Calculated properties

We ran r2SCAN+rVV10 on rhombohedral CsPrS2 [R-3m, rhombohedral] (T = 300 K) and found that its frequency below which heat is carried (50%) is 49 cm-1 and its frequency below which heat is carried (90%) is 111 cm-1.
When rhombohedral Au3AsS3 [R3c, rhombohedral] (T = 600 K) is calculated with r²SCAN, the frequency below which heat is carried (50%) is 32 cm-1 and the frequency below which heat is carried (90%) is 120 cm-1.